PBE predicts that BaSrCr2Se4 (space group Pmmn) has a net moment of 0.00 μB/atom.

r2SCAN predicts that CsBaCuC4 (space group R3m, #160) has a volume of 26.4 Å³/atom.

r2SCAN predicts that Sr2ReTcO6 (space group P21/c, #14) has a density of 7.42 g/cm³, an energy above competing phases of 25 meV/atom and a cohesive energy of 5.82 eV/atom.

r2SCAN+U fit to orders predicts that MgNi3O4 (space group Pm-3m, #221) (transition: Néel) has a Curie-Weiss temperature by the fit to orders of -463 K, a magnon bandwidth by the fit to orders of 127 meV and a magnon speed by the fit to orders of 44.1 km/s.

r2SCAN predicts that ZrCuSn (space group P63mc, #186) has an energy of formation of -0.42 eV/atom.

HSE06 gives stannite-type Cu2MgSnS4 an energy of formation of -0.74 eV/atom.

r2SCAN+rVV10 gives Si2O3ClF (space group Pc) an energy of formation of -2.81 eV/atom.

r2SCAN+rVV10 predicts that KLaTc2O6 (space group R-3, #148) has a density of 6.34 g/cm³, an energy above competing phases of -77 meV/atom and a cohesive energy of 5.93 eV/atom.